DFT results

formula  space group  system  functional  remark  result
SnSi3C4  P-43m  uniaxial [111] strain of -1.2%  DFT-PBEsol  without LO-TO splitting  highest phonon wavenumber at q = 0 (without LO–TO splitting) 794 cm-1
HfTiN2  P4/mmm  -  RPBE  -  enthalpy of formation -1.5 eV atom⁻¹
CuPbO2  -  sheet  MACE-MPA-0 (machine-learned potential)  without LO-TO splitting  highest phonon wavenumber at q = 0 (without LO–TO splitting) 486 cm-1
LiCa3MgB3N6  R-3m  (0001) in-plane biaxial strain of +3.6%  DFT-HSE06  -  calculated minimum direct band gap 3.593 eV